The (0001) surface of Ac₃CsSb₂Te₂ in R3̄m, #166 was studied in r2SCAN+rVV10, where its ionization energy equals 1.69 eV. Within DFT-r2SCAN, the (211) surface of Cd₄Ni in Im3̄m, #229 (no spin) is found to have a surface energy σ of 0.96 J/m². Zr₆ON₆ in P3m1, #156 was studied in DFT-r2SCAN, where its Wulff-shape surface energy Σγ_hkl A_hkl/ΣA_hkl equals 0.72 J/m², its fraction of the Wulff shape covered by the predominant {hkl} family equals 73 %, its Wulff shape flatness equals 5.14, its particle elongation (Gibbs–Wulff construction) equals 1, its degree of sphericity of the equilibrium crystal habit equals 0.60 and its E_form (5 nm NP) equals -1.940 eV atom⁻¹. The (001) surface of Ir₂Os in Cmcm, #63 was studied in RPBE (remark: on the first side of (001), nearest to Ir and Os), where its RPBE energy barrier for dissociative chemisorption of N₂(g) equals 2.12 eV, its ΔE‡(N₂* dissociation, RPBE) equals 2.51 eV and its RPBE transition-state energy for N₂ dissociation equals 2.12 eV. Bi₂BaO₄ in C2/c, #15 (element: O, temperature: 1200, vacancies: 2) was studied in PET-MAD corrected by r2SCAN+U, by classical dynamics, where its base-10 logarithm of the oxygen tracer diffusivity D* (or its upper bound) at 1200 K and 2% vacancies on the O sublattice, by MD using a DFT-corrected machine-learning potential equals -5.41 cm²/s, its base-10 logarithm of the partial ionic conductivity of oxygen at 1200 K with 2% of O sites unoccupied (value or upper bound) equals -0.03 log₁₀ of S/cm and its Arrhenius barrier E_act for O diffusion at a vacancy fraction of 2% on O sites, by MD with a DFT-corrected force field equals 0.58 eV. TiSO₇Se in P3̄, #147 was studied in r2SCAN+rVV10, where its volume per atom equals 13.0 A^3/atom. Ti3TaN4 in Pm-3m was studied in DFT-r2SCAN, where its shear modulus G equals 195 GPa and its tensile modulus equals 485 GPa. CdBiSbO₆ in P312, #149 was studied in DFT-HSE06, where its calculated Eg^dir equals 2.50 eV.